Computed values

## Co_Si at the Σ11 (113)[1-10] symmetric tilt grain boundary in CaF2-type NiSi2, Γ = 1/0.72 atoms/nm²
r2SCAN results
remark: not checked against measurements
lowest segregation energy, referenced to a substitutional site in bulk NiSi2 (negative values favour segregation): -0.36 eV